First-principles data

A neutral S vacancy (next to 3 Al and 1 Ga) in GaAlS3 (C2/m, No. 12) (30-atom cell) was studied in PBEsol+D3, where its calculated widest gap in the density of states around EF equals 1.220 eV and its calculated E_LUMO − E_HOMO equals 1.220 eV.
F on the C site (next to 3 Nb and 3 Ta) in ordered Ta0.5Nb1.5C (P3m1, No. 156) (1 in 8) was studied in DFT-PBE, where its lattice parameter a equals 3.141 Å, its c lattice constant equals 9.962 Å, its average bond length at the dopant site (6 nearest neighbors) equals 2.322 Å and its lattice volume change on a per-atom basis equals 0.580 %.
A neutral Se vacancy (site 2 of 2) in In3GaSe2S2 (P3m1, No. 156) (32-atom cell, from the pure elements) was studied in DFT (LDA) (remark: doubtful: it includes the strain energy of another functional's geometry), where its energy of formation equals 2.19 eV.
Within revPBE+D3(BJ), Bi3Sb3Se2STe6 (Cm, No. 8) (remark: doubtful: it includes the strain energy of another functional's geometry) is found to have a ΔE_mix vs. R3m BiSbSeTe2 and R3m BiSbSTe2 of 2.797 meV per atom.
Hf3ZrTi2C3N3 (P31m, No. 157) was studied in DFT-PBEsol, where its mean density of states in a window of roughly ±0.4 eV centred on EF equals 0.354 states/eV per atom and its ΔE_mix vs. P3m1 HfZrCN and P3m1 HfTiCN equals 14.80 meV per atom.
The (111) surface of cubic SrF2 (Fm-3m) (13.3 Å film) was studied in DFT-PBEsol, where its electron affinity χ equals 1.25 eV.
Within DFT-PBEsol, a sheet of TiSnTe2Se2 (remark: doubtful: the cell's symmetry or starting geometry may have kept it from a lower structure) is found to have a work function of 5.42 eV.
Ta on the Ti site in rutile TiO2 (P4_2/mnm, No. 136) (1 in 8) was studied in DFT-PBE (remark: doubtful), where its net spin magnetisation per cell equals 0.004 Bohr magnetons and its maximum atom-resolved spin moment equals 0.001 Bohr magnetons.
Ge2PbSiN4O2 (P1, No. 1) was studied in DFT-PBEsol, where its effective mass of electrons equals 0.43 mₑ.
A sheet of In3AlGa2Se3Te3 was studied in r²SCAN+D3(BJ) (remark: doubtful), where its VBM depth below vacuum equals 5.11 eV.
Within DFT-PBEsol, a neutral C-on-Si antisite (site 4 of 6) in Si2GeC (P1, No. 1) (36-atom cell, from the pure elements) is found to have an energy of formation of 2.96 eV.
CrMo3C2N2 (P-6m2, No. 187) was studied in DFT-PBEsol, where its mean density of states in a window of roughly ±0.2 eV centred on EF equals 0.355 states/eV per atom, its GH equals 251.5 GPa, its isotropic Young's modulus in the Voigt–Reuss–Hill (VRH) scheme equals 615.6 GPa, its elastic stiffness coefficient c11 equals 653.2 GPa, its elastic stiffness coefficient c12 equals 194.8 GPa and its elastic stiffness coefficient c13 equals 202.7 GPa.
Within PBE+D3(BJ), a neutral Mo vacancy in TaMoS3Te (P3m1, No. 156) (24-atom cell) is found to have a mean density of states in a window of roughly ±0.4 eV centred on EF of 0.789 states/eV per atom.
Within DFT-PBEsol, a (11-20) slab of YAlO3 (R-3c, No. 167) (10.5 Å film) is found to have a VBM depth below vacuum of 6.58 eV.
The (110) surface of zinc-blende ZnSe (F-43m) (18.3 Å film) was studied in PET-OMat-S (machine-learned potential), where its surface formation energy equals 0.30 J/m^2. In experiments on it, the surface energy is 0.6 J/m² ((110) face, fracture energy, fracture experiments).
YLaSi2O7 (C2, No. 5) was studied in DFT-PBE (remark: doubtful: it includes the strain energy of another functional's geometry), where its ΔEf equals -3.23 eV per atom.
A (11-20) slab of ordered Si0.5Ge0.25Sn0.25 (R3m, No. 160) (6.1 Å film, hydrogen-capped) was studied in DFT-r2SCAN, where its electron affinity χ equals 3.24 eV.
A (100) slab of Hf2TaC3 (C2/m, No. 12) (6.8 Å film) was studied in DFT-PBEsol, where its work function equals 3.72 eV.
A sheet of Sb4Se3Te3 (Pm) (2 layers) was studied in PBE+D3(BJ) (remark: doubtful), where its electron affinity χ equals 4.20 eV.
Within DFT-PBEsol, a neutral Si vacancy (next to 1 Ge, 4 Si and 5 W) in W3MoGeSi7 (I4mm, No. 107) (24-atom cell, from the pure elements) (remark: doubtful: it includes the strain energy of another functional's geometry) is found to have an energy of formation of 2.97 eV.
Ca on the Na site in NaLaTi2O6 (I-42m, No. 121) (1 in 4) was studied in TPSS (remark: doubtful: it includes the strain energy of another functional's geometry), where its ΔE_sub equals -2.50 eV.
Within PBE+D3, a sheet of Sb4S3Te3 (Cm) (3 layers) (remark: doubtful) is found to have a work function of 5.81 eV.
In2Ga2AlP2As3 (Cm, No. 8) was studied in PBE0, where its calculated Eg equals 2.09 eV.
A (010) slab of ordered Hf0.5Ti0.5O2 (P2_1/m, No. 11) (5.8 Å film) was studied in DFT-PBEsol, where its surface formation energy equals 0.43 J/m^2.
Within BLYP, Cu substituting for Zn in Na2ZnGeO4 (C2/m) (1 in 4) is found to have a net spin magnetisation per cell of 1 Bohr magnetons and a maximum atom-resolved spin moment of 0.548 Bohr magnetons.
A sheet of β-HfNBr (3 layers) was studied in PBE+D3(BJ), where its cleavage energy Ecl equals 0.32 J/m^2.
Within DFT-PBE, As substituting for Se (site 2 of 4) in AgFeGa4Se8 (P1) (1 in 16) is found to have a ΔE_sub of 0.97 eV.
MgLaAuAl (F-43m, No. 216) was studied in PET-OMat-S (machine-learned potential), where its frequency of the lowest Γ-point optical mode (negative values denote imaginary frequencies) equals 70.82 cm^-1.
A (100) slab of CSi2 (Imm2, No. 44) (9.7 Å film) was studied in RPBE, where its VBM depth below vacuum equals 5.22 eV.
Within DFT-PBEsol, a neutral Co-on-Ni antisite in Ru2CoNiAl4 (R-3m, No. 166) (32-atom cell) is found to have a mean density of states in a window of roughly ±0.4 eV centred on EF of 0.298 states/eV per atom.
A sheet of SnPt2S3Se3 (Cm) (1 layer) was studied in PBE+D3(BJ) (remark: doubtful), where its electron affinity χ equals 4.47 eV.
A (100) slab of HfTiMo2Si4 (C2/m, No. 12) (12.5 Å film) was studied in DFT-r2SCAN, where its mean density of states in a window of roughly ±0.2 eV centred on EF equals 0.391 states/eV per atom.